{"compound": "MgHg3ZnTe5", "space_group": "R3m", "system": "+2.4% uniaxial strain along [11-20], other dimensions held", "method": "r²SCAN", "average nearest-neighbor distance ⟨dNN⟩ [Å]": 2.788, "shortest Hg–neighbor distance in the first coordination shell [Å]": 2.839, "longest Hg–neighbour distance in the first coordination sphere [Å]": 2.866}